At the HSE06 level, a (110)-oriented half-Heusler TiIrAs surface (8.3 Å thick film) (remark: doubtful: it includes the strain energy of another functional's geometry) shows a surface energy of 1.95 J m-2.
At the r2SCAN+rVV10 level, a (001)-oriented Rb2VSe5 surface (space group C2) (9.8 Å thick film) (remark: not the ground state; doubtful: it includes the strain energy of another functional's geometry) shows a surface energy of 0.37 J m-2.
At the r²SCAN level, the (10-11) surface of Ti2Pd2Sn (space group R-3m) (7.4 Å film) shows a surface energy of 1.72 J m-2.
According to HSE06, the (001) surface of Pd4Au2Cu5 (space group C2/m) (11.6 Å film) (remark: doubtful: it includes the strain energy of another functional's geometry) has a surface energy of 1.31 J m-2.
According to PET-MAD-S 1.6 (machine-learned potential), the (110) surface of MgZrRhIn (space group F-43m) (4.6 Å film) has a surface energy of 1.15 J m-2.
According to r²SCAN, a (100)-oriented Ba2In surface (space group Pnma) (15.7 Å thick film) has a surface energy of 0.45 J m-2.
At the MACE-MPA-0 (machine-learned potential) level, a (110)-oriented WNi3Zn2 surface (space group P4/mmm) (7.5 Å thick film) shows a surface energy of 1.93 J m-2.
At the r2SCAN-L level, the (110) surface of half-Heusler ZrNiGe (space group F-43m) (6.2 Å film) (remark: doubtful: it includes the strain energy of another functional's geometry) shows a surface energy of 2.12 J m-2.
According to PBEsol, a (001)-oriented CaCoF4 surface (space group I41/a) (10.9 Å thick film) has a surface energy of 0.51 J m-2.
According to optB88-vdW, a (100)-oriented Y2Au2Bi surface (space group P4/mbm) (11.8 Å thick film) (remark: doubtful: it includes the strain energy of another functional's geometry) has a surface energy of 1.15 J m-2.
At the WC level, a (100)-oriented Gd2Au2Sn surface (space group P4/mbm) (3.9 Å thick film) (remark: doubtful: it includes the strain energy of another functional's geometry) shows a surface energy of 1.19 J m-2.
According to r²SCAN, a (110)-oriented VMo3 surface (space group Fm-3m) (6.5 Å thick film) has a surface energy of 3.18 J m-2.
According to SevenNet-l3i5 (machine-learned potential), the (110) surface of Rh5CuAl4 (space group P4/mmm) (4.2 Å film) has a surface energy of 1.62 J m-2.
At the HSE06 level, a (100)-oriented Ca4Pd2N surface (space group I4/mmm) (4.7 Å thick film) (remark: doubtful: it includes the strain energy of another functional's geometry) shows a surface energy of 0.59 J m-2.
At the SevenNet-0 (machine-learned potential) level, a (110)-oriented Fe3Co2Pd surface (space group P4/mmm) (3.8 Å thick film) shows a surface energy of 1.64 J m-2.
According to PET-OMat-S (machine-learned potential), a (100)-oriented Ba2Bi surface (space group I4/mmm) (10.4 Å thick film) has a surface energy of 0.25 J m-2.
At the HSE06 level, a (110)-oriented Ba5Sr4Mg surface (space group P4/mmm) (9.2 Å thick film) (remark: doubtful: it includes the strain energy of another functional's geometry) shows a surface energy of 0.33 J m-2.
At the PBEsol level, a (010)-oriented silver difluoride surface (space group Pbcn) (10.6 Å thick film) shows a surface energy of 0.78 J m-2.
At the PET-MAD-S 1.6 (machine-learned potential) level, a (100)-oriented aluminum antimonide surface (space group P42/mnm) (7.5 Å thick film) shows a surface energy of 0.23 J m-2.
At the PET-OMat-S (machine-learned potential) level, a (100)-oriented MgAl2GeN4 surface (space group I-42m) (11.3 Å thick film) shows a surface energy of 3.33 J m-2.
At the r2SCAN+D3(BJ) level, a (11-20)-oriented Mg2Pd3Sb surface (space group P-3m1) (9.1 Å thick film) shows a surface energy of 1.23 J m-2.
According to PBEsol+U, a (001)-oriented TiRuO3 surface (space group P21/m) (13.4 Å thick film) (remark: doubtful: it includes the strain energy of another functional's geometry) has a surface energy of 0.92 J m-2.
At the PET-MAD-S 1.6 (machine-learned potential) level, the (110) surface of W5Ag2 (space group C2/m) (8.7 Å film) shows a surface energy of 2.82 J m-2.
According to PBEsol+D3(BJ), a (010)-oriented SrTlO2Br surface (space group P21/m) (6.5 Å thick film) (remark: doubtful: it includes the strain energy of another functional's geometry) has a surface energy of 0.62 J m-2.
At the PBEsol level, a (110)-oriented CaNbRh2 surface (space group P4/mmm) (11.1 Å thick film) shows a surface energy of 1.44 J m-2.
At the r2SCAN+SOC level, a (110)-oriented Mo2AsS2 surface (space group P21/m) (11.2 Å thick film) (remark: doubtful: it includes the strain energy of another functional's geometry) shows a surface energy of 1.68 J m-2.
According to LDA (VWN), a (10-10)-oriented Fr3OI surface (space group P63/mmc) (7.0 Å thick film) (remark: doubtful: it includes the strain energy of another functional's geometry) has a surface energy of 0.12 J m-2.
At the HSE06 level, a (11-20)-oriented Hg3ZnSe2Te2 surface (space group R3m) (11.0 Å thick film) (remark: doubtful: it includes the strain energy of another functional's geometry) shows a surface energy of 0.09 J m-2.
At the r²SCAN level, a (100)-oriented phi-AgIn2 surface (space group I4/mcm) (6.8 Å thick film) shows a surface energy of 0.58 J m-2.
According to LDA, a (100)-oriented Sc2Pd3Au4 surface (space group C2/m) (8.6 Å thick film) (remark: doubtful: it includes the strain energy of another functional's geometry) has a surface energy of 1.85 J m-2.
According to MACE-MPA-0 (machine-learned potential), the (11-20) surface of HfZr2MoC4 (space group R3m) (8.1 Å film) has a surface energy of 2.79 J m-2.
According to HSE06, a (100)-oriented RuCo2CuAl4 surface (space group I4/mmm) (9.8 Å thick film) (remark: doubtful: it includes the strain energy of another functional's geometry) has a surface energy of 1.64 J m-2.